Computed values

## ScZrCoSi2(010) surface in C2/m, monoclinic, 7.7 Å thick film
LDA results
remark: doubtful: it includes the strain energy of another functional's geometry
surface energy: 2.61 J/m2

## CdGa2HfO6(11-20) surface in P-3m1, trigonal, 5.1 Å thick film
HISS results
remark: doubtful: it includes the strain energy of another functional's geometry
surface energy: 0.98 J/m2

## Pt8Ag(0001) surface in P-31m, trigonal, 13.6 Å thick film
rMS-RPBEl results
remark: doubtful: it includes the strain energy of another functional's geometry
surface energy: 1.58 J/m2

## Sc2SbTe(11-20) surface in P63/mmc, hexagonal, 4.1 Å thick film
HSE12s results
remark: doubtful: it includes the strain energy of another functional's geometry
surface energy: 0.62 J/m2